Calculated properties

Calculations on the P–vacancy pair (V$_{\mathrm{Ge}}$–P$_{\mathrm{Ge}}$) in Ge (at the measured lattice, charge -1) with DFT (r2SCAN) (remark: the ground state's spin is unsure) yield a Bader charge of Ge (one atom 5.0 Å from the defect's centre) of -0.03 e, a Bader charge of Ge (mean over 2 atoms 5.7 Å from the defect's centre) of -0.01 e and a Bader charge of Ge (one atom 5.8 Å from the defect's centre) of -0.02 e.